Computed values

According to PBEsol, hexagonal GaInZn₄O₇ [#194] ((112̄0)-plane biaxial strain: -1.2%) (remark: doubtful) has a static dielectric constant ε0 of 11.1.